{"compound": "a-Si3N4 with 4.3 NH2/nm² and 4.3 NH/nm²", "system": "etch step (*N)2SiF2 + HF(g) → (*N)SiF3 + *NH (HF breaking the Si-N back bond, with a neighbouring group of the surface as the proton's relay; once the site has reacted with 1 HF), at the Si that starts bonded to F at 1.59, F at 1.61, N at 1.73 and N at 1.75 Å, whose 1.73 Å bond breaks, 1.16 nm² cell", "method": "rev-vdW-DF2//r2SCAN+rVV10", "remark": "not checked against measurements; a proton is already shared or passed in the adsorbed state; one patch of a glass that a learned potential made; one site of one small amorphous model; the surface is metastable, as it has a lower form", "reactant adsorption energy (negative if bound) [eV]": -0.71}
{"compound": "amorphous InGaO_x (In/Ga = 1/2)", "system": "Ga atom (bonded to 4 O; 3.68 Å from the defect) at an O vacancy holding one H (charge -1; as H on metal; the missing O was bonded to 2 In and 2 Ga; nearest metals In at 1.8 Å, Ga at 2.0 Å, In at 2.1 Å, Ga at 2.5 Å and Ga at 3.7 Å)", "method": "LAK on r2SCAN geometries", "remark": "such values missed their lab check; a learned potential made the glass; metals trap two of the electrons, and in HSE06 such forms are almost never as stable as charge +1", "NQCC C_Q for Ga-71 [MHz]": 11.2}
{"compound": "Mo (molybdenum)", "space_group": "Im-3m, no. 229", "system": "cleavage fracture on a (100) plane decorated with Zr_Mo substitutional defects, 2.52 Zr per nm² or 1 per 4 primitive cells of the plane, neutral cell, cut between atomic planes 1.58 Å apart, with Zr on the relaxed surface after cleaving", "method": "DFT-r2SCAN", "remark": "r2SCAN probably overstates the clean faces' magnetism", "net Bader charge of zirconium [e]": 1.02, "shortest Zr-Mo interatomic distance [Å]": 2.886, "signed perpendicular distance Δz of Zr above the outermost atom of the host [Å]": 0.40}
{"compound": "ordered Ga0.25Al0.75P", "space_group": "P-43m, no. 215", "system": "point defect W_Al, an ordered alloy", "method": "DFT-r2SCAN", "remark": "the spin is unsure", "number of singly occupied orbitals in the +2 charge state": 1, "number of singly occupied orbitals in the +1 charge state": 2, "number of singly occupied orbitals in the 0 charge state": 1, "local magnetic moment on the W atom in charge state +2, within its PAW sphere [μ_B]": 0.79, "local magnetic moment on the W atom in charge state +1, within its PAW sphere [μ_B]": 1.51, "local magnetic moment on the W atom in charge state 0, within its PAW sphere [μ_B]": 0.78}